First-principles data

When Mn2SiO4 (Fd-3m) (temperature: 300) is calculated with r2SCAN+U, the 4-phonon to total scattering rate ratio τ_4ph⁻¹/τ_tot⁻¹ for heat-carrying modes (phonon BTE, r2SCAN+U, 300 K) is 8.6 % and the mean free path at which the normalized cumulative κph reaches 0.5 at 300 K in r²SCAN+U BTE calculations is 37.1 nm.